Computed values

At the ωB97X-D3(BJ) level, the reactant complex (RC) of the oxidative addition CuI(g) + N₂H₄(g) → Cu(NH₂)₂I(g) (singlet) shows a length of the N-N bond cleaved in the reaction of 1.43 Å, a Mayer bond order of the N-N bond cleaved in the reaction of 1.06, an internuclear distance R(Cu–N) for the shorter bond formed on going from reactants to products of 1.98 Å, a Cu–N bond order (Mayer) for the shorter of the bonds formed in the reaction of 0.51, a r(Cu–N) for the longer of the bonds formed in the reaction of 2.87 Å and a Mayer bond order of the longer Cu-N bond formed in the reaction of 0.00. According to ωB97X-D3(BJ), the gas-phase oxidative addition of N₂H₄ to RuCl₄ to form Ru(NH₂)₂Cl₄ has a length of the reacting N–N bond in the second reactant of 1.42 Å, a bond order (Mayer) of the second reactant's N-N bond involved in the reaction of 1.08 and a Hirshfeld partial charge on N at the reaction site of the second reactant of -0.23 e.